Simulation summary

WSiC2 (P6_3mc)
functional: PET-OMat-S (machine-learned potential)
bulk modulus: 216 GPa

ZrCoNiSi2 (I-4m2)
functional: PBEsol
magnetic moment: 0.1 μB per atom

SnNbVS6 (Cm)
functional: rev-vdW-DF2
remark: doubtful: it includes the strain energy of another functional's geometry
formation energy: -0.8 eV per atom

(100) NbW2CN2 surface (C2), 9.1 Å thick film
functional: PBEsol
density of states within about 0.2 eV of the Fermi level: 0.382 states/eV per atom